Calculated properties

MgZnSe2 (P-4m2), platinum at the zinc position (PtZn), ordered phase of the alloy by DD-RSH-CAM -> nearest-neighbour distance dNN of Pt (neighbour: Se), charge -1 2.42 angstrom, platinum displacement from the lattice site in the -1 charge state 0.90 angstrom, nearest-neighbour distance dNN of Pt (neighbour: Se), charge -2 2.39 angstrom, platinum displacement from the lattice site in the -2 charge state 1.31 angstrom